LaCoRhSn₂ in P4/nmm, No. 129 by r²SCAN -> logarithmic derivative of the magnetic moment with respect to volume 2.41, hydrostatic bulk modulus 95.6 GPa
Sr₆GaN₂ in C2/m, No. 12 by r²SCAN+rVV10 -> logarithmic derivative of the magnetic moment with respect to volume 0.19, hydrostatic bulk modulus 30.7 GPa
NbNi4Ir in F-43m by r²SCAN -> logarithmic derivative of the magnetic moment with respect to volume 1.73, hydrostatic bulk modulus 261 GPa
ZnNi₄O₆ in Cmcm, No. 63 by r²SCAN+U -> logarithmic derivative of the magnetic moment with respect to volume 0.35, hydrostatic bulk modulus 192 GPa
SrNiIrAs₂ in I4̄m2, No. 119 by r²SCAN -> logarithmic derivative of the magnetic moment with respect to volume 0.93, hydrostatic bulk modulus 81.0 GPa
Ti₃Pd₂Zn₂ in R3̄m, No. 166 by r²SCAN -> logarithmic derivative of the magnetic moment with respect to volume 2.92, hydrostatic bulk modulus 134 GPa
Y₄Sc₅ in Fmmm, No. 69 by r²SCAN -> logarithmic derivative of the magnetic moment with respect to volume 0.84, hydrostatic bulk modulus 44.6 GPa
MnGeTe₄ in P2/m, No. 10 by r²SCAN+rVV10 -> logarithmic derivative of the magnetic moment with respect to volume 0.35, hydrostatic bulk modulus 30.2 GPa
Y₃Fe₂Ge₄ in C2/m, No. 12 by r²SCAN -> logarithmic derivative of the magnetic moment with respect to volume 0.97, hydrostatic bulk modulus 89.1 GPa
V6Cr2Al in C2/m by r²SCAN -> logarithmic derivative of the magnetic moment with respect to volume 5.99, hydrostatic bulk modulus 124 GPa
ZnMnTe₂ in R3m, No. 160 by r²SCAN+rVV10 -> logarithmic derivative of the magnetic moment with respect to volume 0.18, hydrostatic bulk modulus 46.6 GPa
Ni₂Pt₂Cu₃ in C2/m, No. 12 by r²SCAN -> logarithmic derivative of the magnetic moment with respect to volume 1.30, hydrostatic bulk modulus 201 GPa